Simulation summary

At the r2SCAN+rVV10 with independent particles and HSE06's gap level, BaHgO2 (R-3m) shows an independent-particle electronic dielectric constant of 3.59, a V_d of 23.9, a variation of the optical absorption onset with polarisation of 0.38 eV and an α(589 nm) of 0.00 per μm.
At the an independent-particle absorption spectrum (r2SCAN, shifted to HSE06's gap) level, InGeTe3 (R-3) shows an independent-particle electronic dielectric constant of 12.76, a variation of the optical absorption onset with polarisation of 0.01 eV and a theoretical offset of the absorption edge above E_g of 0.35 eV.
At the an independent-particle absorption spectrum (r2SCAN+rVV10, shifted to HSE06's gap) level, K4CdP2 (R-3m) shows an independent-particle electronic dielectric constant of 5.10, a variation of the optical absorption onset with polarisation of 0.20 eV and a theoretical offset of the absorption edge above E_g of 0.69 eV.
At the r2SCAN+rVV10 with independent particles and HSE06's gap level, Li4MoO5 (Cc) (gap: HSE06, wavelength: 1550, thickness: 500) shows an independent-particle electronic dielectric constant of 4.65.
At the r2SCAN+rVV10 with independent particles and HSE06's gap level, 4H-cadmium(II) bromide shows an independent-particle electronic dielectric constant of 3.99, a V_d of 25.6, a variation of the optical absorption onset with polarisation of 0.26 eV, a maximum theoretical power conversion efficiency (PCE) of a solar absorber layer 500 nm thick of 0.0 % and an α(589 nm) of 0.00 per μm.
At the r2SCAN+rVV10 with independent particles and r2SCAN+rVV10's gap level, Cd2SeBr2 (R-3m) shows an independent-particle electronic dielectric constant of 6.04 and a variation of the optical absorption onset with polarisation of 0.44 eV.
According to an independent-particle absorption spectrum (r2SCAN, shifted to HSE06's gap), Na4BeAs2 (R-3m) has an independent-particle electronic dielectric constant of 5.53, a variation of the optical absorption onset with polarisation of 0.41 eV and a theoretical offset of the absorption edge above E_g of 0.83 eV.
At the r2SCAN+rVV10 with independent particles and HSE06's gap level, Rb2Hg3S4 (Ibam) shows an independent-particle electronic dielectric constant of 5.24, a V_d of 11.6, a variation of the optical absorption onset with polarisation of 0.26 eV, a maximum theoretical power conversion efficiency (PCE) of a solar absorber layer 500 nm thick of 4.9 % and an α(589 nm) of 0.00 per μm.
According to r2SCAN+rVV10 with independent particles and HSE06's gap, CsAg3Te2 (C2/m) has an independent-particle electronic dielectric constant of 7.91, a variation of the optical absorption onset with polarisation of 0.45 eV, a maximum theoretical power conversion efficiency (PCE) of a solar absorber layer 30 nm thick of 8.2 % and an α(589 nm) of 9.69 per μm.
According to an independent-particle absorption spectrum (r2SCAN+rVV10, shifted to HSE06's gap), Ba4N2IBr (R-3m) has an independent-particle electronic dielectric constant of 5.09, an IPA birefringence Δn(0) in the static limit of 0.007, a n(0) (IPA) of 2.26, a variation of the optical absorption onset with polarisation of 0.28 eV and a theoretical offset of the absorption edge above E_g of 0.52 eV.
At the an independent-particle absorption spectrum (r2SCAN, shifted to HSE06's gap) level, thortveitite-type cadmium pyroarsenate shows an independent-particle electronic dielectric constant of 3.23, a V_d of 38.4, a variation of the optical absorption onset with polarisation of 0.39 eV and a theoretical offset of the absorption edge above E_g of 0.58 eV.
According to r2SCAN+rVV10 with independent particles and r2SCAN+rVV10's gap, Sn2SeI2 (R-3m) has an independent-particle electronic dielectric constant of 11.95 and a variation of the optical absorption onset with polarisation of 0.34 eV.